HSE06 hybrid DFT predicts that C on O's site in hexagonal La2O3 (P-3m1) (charge -1, spin 1/2, on the O site with 6 La at a mean 2.73 Å, about D3d symmetry, nucleus: O with 4 La at 2.35 to 2.43 Å, 5.07 Å from the atom with the most spin, mean of 6 alike) has an isotropic ¹⁷O hyperfine coupling a of -3.04 MHz, an axial ¹⁷O hyperfine coupling b (A∥ = a + 2b) of -0.90 MHz, a quadrupole coupling eQVzz/h of ¹⁷O of -0.51 MHz, a field-gradient asymmetry η of 0.24, a net spin on the atom (in its Voronoi cell) of 0.005 electrons and a net p spin on the atom (in its PAW sphere) of 0.004 electrons.
PBEsol on HSE06 geometries predicts that a Cr_Hf center in m-hafnia (charge -1, spin 3/2, about C1 symmetry, nucleus: O with 1 Cr at 1.94 Å and 2 Hf at 2.04 to 2.05 Å, 1.94 Å from the atom with the most spin) has an isotropic ¹⁷O hyperfine coupling a of 2.04 MHz, an axial ¹⁷O hyperfine coupling b (A∥ = a + 2b) of 2.11 MHz, a quadrupole coupling eQVzz/h of ¹⁷O of -2.10 MHz and a net spin on the atom (in its Voronoi cell) of 0.016 electrons.
HSE06 hybrid DFT predicts that O_C-v_Si in 4H-silicon carbide (P63mc, no. 186) (4H polytype, charge -1, spin 1/2, on the hexagonal site of C and the quasi-cubic site of Si, about C1 symmetry, nucleus: O with 3 Si at 1.83 Å, part of the defect, 3.52 Å from the atom with the most spin) has an isotropic ¹⁷O hyperfine coupling a of -0.02 MHz, an axial ¹⁷O hyperfine coupling b (A∥ = a + 2b) of -0.53 MHz, a quadrupole coupling eQVzz/h of ¹⁷O of 7.01 MHz, a field-gradient asymmetry η of 0.05, a net spin on the atom (in its Voronoi cell) of 0.003 electrons and a net p spin on the atom (in its PAW sphere) of 0.001 electrons.
PBEsol on HSE06 geometries predicts that C on Si's site next to Ge on Si's site in α-quartz SiO2 (P3221) (charge +1, spin 1/2, about C1 symmetry, nucleus: O with 1 Si at 1.66 Å, with the most spin) has an isotropic ¹⁷O hyperfine coupling a of -21.3 MHz, an axial ¹⁷O hyperfine coupling b (A∥ = a + 2b) of -119 MHz, a quadrupole coupling eQVzz/h of ¹⁷O of -13.7 MHz and a net spin on the atom (in its Voronoi cell) of 0.825 electrons.